{"formula": "SrRu₂Ga₂C", "sg": "P4/mmm", "xc": "r2SCAN", "interband ε2 at 3 eV": 11, "interband ε2 at 5 eV": 6.7}
{"formula": "Sr₂AgAl₃Ge₄", "sg": "P4̄m2", "xc": "r2SCAN", "interband ε2 at 3 eV": 19, "interband ε2 at 5 eV": 5.9}
{"formula": "ScRuGa", "sg": "P6̄2m", "xc": "r2SCAN", "interband ε2 at 3 eV": 17, "interband ε2 at 5 eV": 11}
{"formula": "CaCoNiB₂", "sg": "I4̄m2", "xc": "r2SCAN", "interband ε2 at 3 eV": 8.5, "interband ε2 at 5 eV": 5.6}
{"formula": "Ba3Zn3Ga2", "sg": "Cmcm", "xc": "r2SCAN", "interband ε2 at 0.5 eV": 44, "interband ε2 at 0.75 eV": 29, "interband ε2 at 1 eV": 25, "interband ε2 at 1.25 eV": 21, "interband ε2 at 1.5 eV": 18, "interband ε2 at 2 eV": 12}
{"formula": "RhAg₂Au₈", "sg": "C2/m", "xc": "r2SCAN", "interband ε2 at 3 eV": 8.5, "interband ε2 at 5 eV": 5.1}
{"formula": "SrIr3Ge2", "sg": "P6/mmm", "xc": "r2SCAN", "interband ε2 at 0.5 eV": 34, "interband ε2 at 0.75 eV": 33, "interband ε2 at 1 eV": 30, "interband ε2 at 1.25 eV": 25, "interband ε2 at 1.5 eV": 16, "interband ε2 at 2 eV": 13}
{"formula": "Ba₂Ca₂Zn", "sg": "I4/mmm", "xc": "r2SCAN", "interband ε2 at 3 eV": 3.5, "interband ε2 at 5 eV": 3.5}
{"formula": "Y₂Zn₃In₃", "sg": "Pmmm", "xc": "r2SCAN", "interband ε2 at 3 eV": 10, "interband ε2 at 5 eV": 7.6}
{"formula": "Nb₂Co₃Zn", "sg": "P6₃/mmc", "xc": "r2SCAN", "interband ε2 at 3 eV": 18, "interband ε2 at 5 eV": 8.2}
{"formula": "Sc2MgGa", "sg": "Fm-3m", "xc": "r2SCAN", "interband ε2 at 0.5 eV": 0.38, "interband ε2 at 0.75 eV": 31, "interband ε2 at 1 eV": 21, "interband ε2 at 1.25 eV": 36, "interband ε2 at 1.5 eV": 31, "interband ε2 at 2 eV": 19}
{"formula": "LiAu3", "sg": "Pm-3m", "xc": "r2SCAN", "interband ε2 at 3 eV": 9.3, "interband ε2 at 5 eV": 4.7}
{"formula": "Sc₅MgPd₄", "sg": "P4/mmm", "xc": "r2SCAN", "interband ε2 at 0.5 eV": 49, "interband ε2 at 0.75 eV": 24, "interband ε2 at 1 eV": 18, "interband ε2 at 1.25 eV": 11, "interband ε2 at 1.5 eV": 9.6, "interband ε2 at 2 eV": 7.5}
{"formula": "Ca₂Rh₂In₃Sn", "sg": "Cm", "xc": "r2SCAN", "interband ε2 at 3 eV": 10, "interband ε2 at 5 eV": 6.4}
{"formula": "TiV2W", "sg": "Fm-3m", "xc": "r2SCAN", "interband ε2 at 0.5 eV": 33, "interband ε2 at 0.75 eV": 35, "interband ε2 at 1 eV": 36, "interband ε2 at 1.25 eV": 25, "interband ε2 at 1.5 eV": 21, "interband ε2 at 2 eV": 19}
{"formula": "Mg₂NiGe₂", "sg": "C2/m", "xc": "r2SCAN", "interband ε2 at 0.5 eV": 42, "interband ε2 at 0.75 eV": 25, "interband ε2 at 1 eV": 17, "interband ε2 at 1.25 eV": 16, "interband ε2 at 1.5 eV": 13, "interband ε2 at 2 eV": 19}
{"formula": "La2AuZn16", "sg": "R3m", "xc": "r2SCAN", "interband ε2 at 3 eV": 13, "interband ε2 at 5 eV": 6.2}
{"formula": "Ni₃Rh₂", "sg": "R3̄m", "xc": "r2SCAN", "interband ε2 at 3 eV": 12, "interband ε2 at 5 eV": 4.9}
{"formula": "SrIr₃Zn₂", "sg": "P6/mmm", "xc": "r2SCAN", "interband ε2 at 3 eV": 7.3, "interband ε2 at 5 eV": 4.5}
{"formula": "YbSe2", "sg": "P4/nmm", "xc": "r2SCAN", "interband ε2 at 0.5 eV": 49, "interband ε2 at 0.75 eV": 28, "interband ε2 at 1 eV": 12, "interband ε2 at 1.25 eV": 7.5, "interband ε2 at 1.5 eV": 5.1, "interband ε2 at 2 eV": 2.3}
{"formula": "SrMg2Au3", "sg": "Cmcm", "xc": "r2SCAN", "interband ε2 at 0.5 eV": 70, "interband ε2 at 0.75 eV": 53, "interband ε2 at 1 eV": 45, "interband ε2 at 1.25 eV": 26, "interband ε2 at 1.5 eV": 18, "interband ε2 at 2 eV": 14}
{"formula": "YRh2P2", "sg": "P4/nmm", "xc": "r2SCAN", "interband ε2 at 0.5 eV": 40, "interband ε2 at 0.75 eV": 29, "interband ε2 at 1 eV": 20, "interband ε2 at 1.25 eV": 18, "interband ε2 at 1.5 eV": 18, "interband ε2 at 2 eV": 16}
{"formula": "LaSeS", "sg": "I4/mmm", "xc": "r2SCAN", "interband ε2 at 3 eV": 2.1, "interband ε2 at 5 eV": 7.7}
{"formula": "NdBe₁₃", "sg": "Fm3̄c", "xc": "r2SCAN", "interband ε2 at 0.5 eV": 56, "interband ε2 at 0.75 eV": 21, "interband ε2 at 1 eV": 18, "interband ε2 at 1.25 eV": 14, "interband ε2 at 1.5 eV": 13, "interband ε2 at 2 eV": 15}